r²SCAN0 predicts that Na4BrCl3 in Pm-3m has a formation energy from the elements of -2.05 eV per atom.